First-principles data

optB86b-vdW gives a 4-layer stack of WS2 in AbA BcB CaC AcA stacking (sites lettered from the bottom, anions in capitals) (remark: not checked against measurements) a mean electrostatic potential at layer 2's atoms minus layer 1's (from the bottom) of -49.7 mV, a mean electrostatic potential at layer 3's atoms minus layer 2's (from the bottom) of -58.0 mV and a mean electrostatic potential at layer 4's atoms minus layer 3's (from the bottom) of -8.0 mV.
rev-vdW-DF2 gives a 5-layer stack of MoS2 in AbA CaC AbA BcB CbC stacking (sites lettered from the bottom, anions in capitals) (remark: not checked against measurements) a mean electrostatic potential at layer 2's atoms minus layer 1's (from the bottom) of 70.1 mV, a mean electrostatic potential at layer 3's atoms minus layer 2's (from the bottom) of -61.8 mV, a mean electrostatic potential at layer 4's atoms minus layer 3's (from the bottom) of -63.3 mV and a mean electrostatic potential at layer 5's atoms minus layer 4's (from the bottom) of -10.3 mV.
r2SCAN+rVV10 gives a 5-layer stack of WSe2 in AbA CaC AbA BaB AcA stacking (bottom-up stacking notation, uppercase anions) (remark: not checked against measurements) a mean electrostatic potential at layer 2's atoms minus layer 1's (from the bottom) of 53.5 mV, an electron transfer upward from layer 1 to layer 2 of -1.51 ×10¹² cm⁻², a mean electrostatic potential at layer 3's atoms minus layer 2's (from the bottom) of -47.0 mV, an electron transfer upward from layer 2 to layer 3 of 1.46 ×10¹² cm⁻², a mean electrostatic potential at layer 4's atoms minus layer 3's (from the bottom) of -1.4 mV and an electron transfer upward from layer 3 to layer 4 of -0.03 ×10¹² cm⁻².